DFT results

zinc-blende BP [No. 216], -1.5% biaxial strain in the (001) plane / PBEsol / mean electronic relative permittivity: 9.308 / long-wavelength refractive index (mean over directions): 3.051 / birefringence (extraordinary less ordinary index): 0.056; vs measured: unstrained BP (F-43m): electronic permittivity 7.8 (300 K); unstrained BP (zincblende, F-43m): refractive index 3.1 (300 K)